First-principles data

r²SCAN+rVV10 gives SiH2(NMe2)2 adsorbed on amorphous Al2O3 with 7.2 OH per nm² (non-dissociative adsorption, θ = 0.90 nm⁻²) (remark: one small patch, and a learned potential made the glass; the surface is metastable, as it has a lower form) a deformation energy of the substrate of 0.70 eV, an E_def(adsorbate) of 0.32 eV, a ΔE_int of the deformed adsorbate and slab of -2.39 eV and a nonlocal correlation contribution to the adsorption energy (dispersion) of -0.49 eV.